First-principles data

- sulvanite Cu3VS4, on the r2SCAN structure: B3LYP theoretical least direct gap 2.75 eV
- KInS2 (C2/c): HSEsol theoretical least direct gap 3.21 eV